Computed values

compound & space group & system & theory & result \\
\hline
orthorhombic NaAuSe & Cmcm & - & hybrid DFT (HSE06) & calculated E$_g$ (direct) 2.80 eV \\
orthorhombic KCu$_4$S$_3$ & Cmcm & - & DFT-PBE & ħω_p (minimum over directions) 0.51 eV; largest plasma energy ħω_p along any direction 3.27 eV; rms Fermi velocity 3.00 10⁵ m/s; resistivity scaling figure of merit ρ$_0$ × λ 39.3 10⁻¹⁶ Ω m²; resistivity times electron mean free path along the axis where the product is smallest 14.3 10⁻¹⁶ Ω m²; resistivity–mean free path product along the least favorable axis 453.3 10⁻¹⁶ Ω m² \\
tetragonal Li$_2$SnGe$_2$ & P4/mbm & - & DFT (r2SCAN) & magnetic moment per atom 0.00 μ_B/atom \\
monoclinic Na$_3$Li$_2$ReO$_6$ & C2/m & - & an optimally tuned hybrid with spin-orbit coupling & calculated band-gap energy 4.37 eV \\
tetragonal Sc$_2$Ni$_2$Sn & P4/mbm & - & DFT (r2SCAN) & magnetic moment per atom 0.00 μ_B/atom \\
orthorhombic WFeP & Pnma & - & DFT-PBE & E$_{form}$ -0.46 eV atom⁻¹ \\
monoclinic Sr$_3$Ga$_2$N$_4$ & C2/c & - & r²SCAN, of the electrons alone, at long wavelengths & optical index n 2.413; Δn 0.096 \\
tetragonal GaAlSb$_2$ & P-4m2 & - & hybrid DFT (HSE06) & mean atomic volume 29.1 Å³ per atom \\
rhombohedral In$_2$P$_2$S$_6$ & R3 & - & hybrid DFT (HSE06) & calculated band-gap energy 1.43 eV \\
Zr2Rh & I4/mmm & - & r²SCAN+rVV10 & photon-energy span of the hyperbolic band 0.00 eV; CIELAB chroma 3; CIE 1976 lightness (L*) 81; redness (a*) 0.00; CIE 1976 colour parameter b* 3; minimum plasma frequency over polarization directions 3.62 eV \\
rhombohedral Sr$_2$IrAl & R3m & - & DFT (r2SCAN) & theoretical density 4.93 g/cm3; E$_{hull}$ (compound itself excluded from the hull) 25 meV/atom; E$_{coh}$ per atom 4.07 eV atom⁻¹; electronic DOS g(E$_F$) 0.61 per eV per atom \\
hexagonal SrNiSb & P6$_3$/mmc & - & DFT (r2SCAN) & E$_{form}$ -0.72 eV atom⁻¹ \\
PbGa2GeS6 & P1 & - & r²SCAN+rVV10 & magnetic moment per atom 0.00 μ_B/atom \\
Ga3BO6 & Cm & - & DFT (r2SCAN) & magnetic moment per atom 0.00 μ_B/atom \\
orthorhombic CoPS & Pmn2$_1$ & temperature: 300 & DFT (r2SCAN) & lattice thermal conductivity along the most conductive direction at 300 K (BTE, r2SCAN) 80.05 W m⁻¹ K⁻¹; minimum over directions of the lattice thermal conductivity κ$_l$ at 300 K from r2SCAN Boltzmann transport 56.02 W m⁻¹ K⁻¹; anisotropy factor κ$_{lat}$(max)/κ$_{lat}$(min) at T = 300 K from the BTE with the r2SCAN meta-GGA 1.43; isotropic average of the lattice thermal conductivity tensor at 300 K without isotopic disorder (phonon Boltzmann equation, r2SCAN meta-GGA) 66.44 W m⁻¹ K⁻¹; κ-weighted median phonon MFP (r2SCAN, BTE, 300 K) 75.6 nm \\
monoclinic DyWN$_2$ & C2/m & - & PET-OMat & thermal pressure coefficient at 300 K from a machine-learning potential 3.96 MPa/K \\
Ag3VO4 & R3c & gap: HSE06, wavelength: 589, thickness: 500 & DFT (r2SCAN) & calculated Kane energy at the minimum direct band gap 0.01 eV \\
TlP2N3F2 & Fdd2 & temperature: 300 & Boltzmann equation in PET-MAD, on a structure that the potential relaxed and DFT didn't & average lattice thermal conductivity at 300 K from the Boltzmann transport equation with a machine-learned potential 2.17 W m⁻¹ K⁻¹; lattice thermal conductivity along the most conductive direction at 300 K from the Boltzmann transport equation with a machine-learned potential 2.48 W m⁻¹ K⁻¹; lowest directional lattice thermal conductivity at 300 K from the Boltzmann transport equation with a machine-learning interatomic potential 1.90 W m⁻¹ K⁻¹; highest-to-lowest directional ratio of lattice thermal conductivity κ$_l$ at 300 K obtained by solving the BTE with a machine learning potential (MLP) 1.30; κ$_L$,avg (300 K, isotopically pure, BTE, MLIP) 2.17 W m⁻¹ K⁻¹; average fractional linewidth Γ/ω at T = 300 K from the phonon BTE with an ML potential 2.6 % \\
tetragonal CaMnPH & P4/nmm & - & DFT (r2SCAN) & hole effective mass in the heaviest direction 1.12 m_e; separation ΔE between the top valence band and the next lower band at the hole band edge 0.06 eV; smallest vertical gap to the next band up among states near the conduction band edge 0.00 eV; smallest energy separation to the next band among states near the valence band maximum 0.00 eV \\
NbAsSe & Immm & - & a learned potential, which relaxed it where DFT didn't & MLIP-relaxed volume 18.44 Å³ per atom; ML-potential formation energy at its own relaxed geometry -0.739 eV atom⁻¹; ML-predicted energy above hull at the ML-relaxed geometry 68 meV/atom \\
Mg2TaN3 & Immm & - & DFT (r2SCAN) & theoretical density 7.31 g/cm3; E$_{hull}$ (compound itself excluded from the hull) 25 meV/atom; E$_{coh}$ per atom 5.59 eV atom⁻¹ \\
M'-DyTaO$_4$ & - & - & Boltzmann equation in r²SCAN & coherence fraction κ$_C$/(κ$_P$ + κ$_C$) at 300 K from r2SCAN BTE calculations 4 %; r2SCAN direction-averaged lattice thermal conductivity κ$_L$ at 300 K 7.07 W m⁻¹ K⁻¹; anisotropy factor κ$_{lat}$(max)/κ$_{lat}$(min) at T = 300 K from the BTE with the r2SCAN meta-GGA 1.75; minimum over directions of the lattice thermal conductivity κ$_l$ at 300 K from r2SCAN Boltzmann transport 5.07 W m⁻¹ K⁻¹; mean relative phonon linewidth at 300 K (r2SCAN) 1.9 % \\
hexagonal PrPdSb & P6$_3$mc & - & DFT (r2SCAN) & bulk modulus 85 GPa \\
cubic Th$_2$SnTe & Fm-3m & - & DFT (r2SCAN) & E$_{form}$ -0.84 eV atom⁻¹ \\